First-principles data

the reaction CH2CHCH2O* + O* → CH2CHCHO* + OH* on Rh(111) was studied in rev-vdW-DF2 (remark: this method missed its lab check), where its activation energy E_a (reference: reactants adsorbed separately) equals 1.16 eV.
the reaction CFCl2Br(g) + e⁻ → CFCl2⁻(g) + Br(g) was studied in PBE0-D3(BJ)//ωB97X-D3(BJ) (remark: not checked against measurements), where its 0 K thermochemical limit for the reaction equals 0.59 eV.
Within scalar-relativistic LDA, an isolated neutral Ca–Sr atom pair (lowest-energy electronic solution found, head-on encounter, energy as E_CM) (remark: not checked against measurements) is found to have a minimum interatomic separation R_min in a collision at 1000 eV of 0.554 Å and a minimum interatomic separation R_min in a collision at 3000 eV of 0.3811 Å.
Within r²SCAN+rVV10, the reaction Si-N + H2 → Si-H + H-N of one molecule with one Si-N bond in SiN:H (amorphous, H content 20 at.%, model Si44N62H26) (at one 1.78 Å bond picked for a low product, with the attacked Si bonded to 4 N, and the leaving N to 3 Si at angles of 124° and 124° to the bond, in the product) (remark: the glass is a bond-switching model) is found to have a distance between the attacked Si and the leaving N of 2.52 Å, a r(Si_attacked–H_mol) for the molecule's attacking atom of 1.46 Å, a distance between the attacking H of the molecule and the transferred H of 3.16 Å and a N(leaving)–H(transferred) distance of 1.03 Å.
Within optB88-vdW//r²SCAN+rVV10, MoOF4 adsorbed on disordered RuO2 layer on Ru(0001), with 3.8 OH per nm² (a model of ruthenium's native oxide) (1.57 nm² cell) (remark: not checked against measurements; a structure isn't fully relaxed; its electronic state is in doubt; one patch of a glass that a learned potential made; the reference surface relaxed to a lower form) is found to have an adsorption energy of the intact molecule, negative when bound of -1.96 eV.
The etch step (*O)3SiF + CH2F2(g) → (*O)2SiF2 + *OCH2F (CH2F2 breaking the Si-O back bond) on noncrystalline SiO2 surface with 4.1 OH per 100 Å² (at the silicon atom that originally has one 1.58 Å Si-F bond and 1.60, 1.61 and 1.63 Å Si-O bonds, losing the 1.63 Å bond, 1.45 nm² per cell) was studied in HSE06-D3(BJ)//r²SCAN+rVV10 with a CCSD(T) cluster correction (remark: r2SCAN+rVV10 missed its lab check on barriers; a lower path may exist; one patch of a glass that a learned potential made; one site of one small amorphous model; the reference surface relaxed to a lower form; the surface is metastable, as it has a lower form), where its intrinsic activation barrier (referenced to the adsorbed reactants) equals 2.84 eV, its relative TS energy (separated reactants = 0) equals 2.47 eV, its E_a (reverse) equals 3.79 eV and its overall energy barrier (largest rise from any state to a later one) equals 2.84 eV.
Within optB88-vdW//rev-vdW-DF2, the C6H6 adlayer on the Si-terminated Mo3Si(110) surface (in-plane cell area 1.35 nm²) (remark: not checked against measurements) is found to have an average adsorption energy per adsorbate at a coverage of 0.7 nm⁻² (negative if bound) of -0.62 eV, an average adsorption energy per adsorbate at a coverage of 1.5 nm⁻² (negative if bound) of -0.64 eV, an average adsorption energy per adsorbate at a coverage of 2.2 nm⁻² (negative if bound) of -0.67 eV and an average adsorption energy per adsorbate at a coverage of 3.0 nm⁻² (negative if bound) of -0.68 eV.
Within HSE, the point defect V_{Hf} in monoclinic hafnium(IV) oxide (charge +1, spin 1/2, about C1 symmetry, nucleus: Hf with 7 O at 2.04 to 2.22 Å, 2.22 Å from the atom with the most spin) (remark: a lower, rearranged state exists; the state is in doubt; the isotropic part lacks core polarization) is found to have an isotropic hyperfine coupling constant of ¹⁷⁷Hf of -11.3 MHz and an axial part (A∥ − A_iso)/2 of the ¹⁷⁷Hf hyperfine tensor of -0.71 MHz.
an adlayer of atomic I on Si/Ti-terminated Ti5Si3(0001) (1.44 nm² cell) was studied in r²SCAN+rVV10//rev-vdW-DF2 (remark: not checked against measurements; run without spin, with rev-vdW-DF2's change with spin added), where its adlayer formation energy per adsorbate at 2.1/nm², with gas-phase I2 as the reference state equals -3.16 eV, its adlayer formation energy per adsorbate at 4.2/nm², with gas-phase I2 as the reference state equals -2.23 eV, its adlayer formation energy per adsorbate at 6.3/nm², with gas-phase I2 as the reference state equals -1.85 eV, its adlayer formation energy per adsorbate at 7.6/nm², with gas-phase I2 as the reference state equals -1.58 eV and its adlayer formation energy per adsorbate at 9.0/nm², with gas-phase I2 as the reference state equals -1.27 eV.
the aqueous cleavage of the Si-Ge bond of SiH2(OH)-Ge(SiH3)3 (a cluster model of SiGe) by water (3 further explicit waters, in pure water, associative path) was studied in PBE0-D3(BJ)/SMD//B3LYP-D4 (remark: this method missed its lab check; the vibrations don't confirm a saddle), where its activation free energy from the separated reactants to the first transition state (Si–O bond formation) at 25 °C equals 50.0 kJ/mol.
Within ωB97X-D3(BJ), the gas-phase reaction HN(CH3)2 + SiH(OSiH3)3 → H2 + Si(OSiH3)3(N(CH3)2) (second reactant: a molecular model of a hydride; surface modeled: silica) is found to have an activation entropy ΔS‡ at 298 K and 1 bar for the singlet pathway from isolated reactants of -197.5 J/(mol K) and a ΔZPVE from the separated reactants to the singlet TS of -5.5 kJ/mol.
the gas-phase dissociative electron attachment e⁻ + IrOBr3 → IrOBr2 + Br⁻ was studied in r²SCAN-D4//ωB97X-D3(BJ) (remark: not checked against measurements), where its 0 K thermochemical limit for the reaction equals -1.38 eV.
Within PBEsol on r²SCAN+rVV10 geometries, a ferroelectric o-phase (Pca21) Hf0.5Zr0.5O2 (001) layer between two grounded Mo (110) contacts (8 cation planes thick, ordered alloy, bcc Mo strained to fit the film, abrupt single-domain model, polarization counted from cubic fluorite, with Ta in place of all the outermost cations and 1/2 O added for each outermost cation at its top interface, polarized away from the top interface) (remark: not checked against measurements) is found to have a ΔΦ_Bn (top interface, vs. stoichiometric interface) of 0.36 eV.
the gas-phase dissociation ZnEt2(NCMe) → ZnEt2 + MeCN (NCMe: acetonitrile) was studied in ωB97M-V//ωB97X-D3(BJ) (remark: not checked against measurements), where its D_0 equals 0.22 eV.
Al(CH3) adsorbed on the Al/Sc-terminated Al3Sc(111) surface was studied in r²SCAN+rVV10//rev-vdW-DF2 (remark: the same calculation in rev-vdW-DF2 missed its lab check), where its formation energy referenced to solid Al and gas-phase CH4 and H2 equals 0.03 eV.
gaseous SnMe2(NMe2)2 was studied in PBE0-D3(BJ), where its μ equals 0.59 D, its orbital energy of the HOMO equals -5.46 eV, its calculated ε_LUMO − ε_HOMO equals 5.11 eV, its zero-point vibrational energy equals 616.3 kJ/mol, its S°(298 K) equals 521 J/(mol K) and its harmonic wavenumber of the strongest infrared band equals 2943 cm-1.
Ga at the Σ9 (221)[1-10] symmetric tilt grain boundary in fcc Al (one solute atom per 0.96 nm²) was studied in RPBE (remark: the same calculation in r2SCAN missed its lab check), where its min E_seg vs. substitutional solute in bulk Al (E_seg < 0: segregation favored) equals -0.15 eV.
Within r²SCAN+rVV10//rev-vdW-DF2, Al(CH3CH(CH2)CH3)3 adsorbed on Al/Ni-terminated NiAl(110) precovered with 12.2 Al per nm² (in-plane cell area 1.64 nm²) (remark: the same calculation in rev-vdW-DF2 missed its lab check on clean surfaces) is found to have a binding energy to the surface (negative if bound) of -1.26 eV.
Within r²SCAN+rVV10//rev-vdW-DF2, PH* → H* + P* on the Si-terminated IrSi(011) surface (b < a < c setting) (remark: the same calculation in rev-vdW-DF2 missed its lab check) is found to have a forward activation barrier from the adsorbed reactant of 0.40 eV.
the gas-phase dissociation Ru(NH2)⁻ → Ru + NH2⁻ was studied in ωB97M-V//ωB97X-D3(BJ) (remark: not checked against measurements; a ground state's spin is unsure; spin-contaminated; an atom's spin-orbit lowering may be too small), where its ΔE_diss(0 K) equals 2.88 eV.
The reaction [C4H9S]* + Ru(tmm)(CO)3 → [C4H9S]Ru(tmm)(CO)2* + CO (Ru(tmm)(CO)3 = tricarbonyl(trimethylenemethane)ruthenium) at a full inhibitor layer of butanethiol (bound by BuSH → C4H9S* + ½ H2; 6.1 per nm²) on bare Cu(111) (1.48 nm² cell) was studied in r²SCAN+rVV10 (remark: not checked against measurements; from a constrained structure, not a true saddle), where its E_TS − E(separated reactants) equals 7.28 eV and its ΔE‡ (from the adsorbed state) equals 7.59 eV.
The reaction MoCp2H2 → MoH(C5H5)2* + H* (MoCp2H2 = bis(cyclopentadienyl)dihydridomolybdenum) at a full inhibitor layer of aniline (bound by aniline → C6H6N* + ½ H2; 2.0 per nm²) on bare W(110) (1.48 nm² cell) was studied in r²SCAN+rVV10 (remark: not checked against measurements; a spectator ligand has slipped on or left its metal; from a constrained structure, not a true saddle), where its E_TS − E(separated reactants) equals -0.12 eV, its ΔE‡ (from the adsorbed state) equals 1.22 eV and its shift of the transition-state energy by the inhibitor, inhibited less uninhibited surface, each at its best site equals 4.94 eV.
rhombohedral platinum(III) bromide (PtBr3) (space group R-3, no. 148) was studied in rev-vdW-DF2 (remark: not checked against measurements), where its Δ_fG at T = 200 °C, harmonic, referenced to Pt(s) + Br2(g) at p(Br2) = 1 bar equals -0.165 eV per atom, its Δ_fG at T = 300 °C, harmonic, referenced to Pt(s) + Br2(g) at p(Br2) = 1 bar equals -0.105 eV per atom and its Δ_fG at T = 400 °C, harmonic, referenced to Pt(s) + Br2(g) at p(Br2) = 1 bar equals -0.046 eV per atom.
A C atom (bonded to 3 Si at 1.79 to 1.80 Å; 0.0 Å from the defect's centre; 0.7 Å into the 4H-SiC from the interface) at a C dangling bond (backed by three Si) (charge -1; 0.7 Å into the 4H-SiC from the interface) in a stack of nitrided SiO2 layer on (11-20)-oriented 4H-SiC was studied in HSE (remark: one small model of the interface), where its ground-state C partial charge from intrinsic atomic orbitals equals -1.24 e.